Calculated properties

| crystal | symmetry | theory | result |
|---|---|---|---|
| ScPt5Pb2 | I4/mmm | DFT-PBEsol | N(E) within ~0.2 eV of E_F 0.593 states/eV per atom |
| B6P2AsSb3 | P3m1 | DFT-r2SCAN | Debye temperature from elastic constants 619.0 K |
| MgSbF5 | Immm | DFT-HSE06 | ΔE_f -2.81 eV atom⁻¹ |
| W₂Ru₅Ni intermetallic | No. 38 | HSEsol+SOC | N(E) within ~0.2 eV of E_F 0.407 states/eV per atom |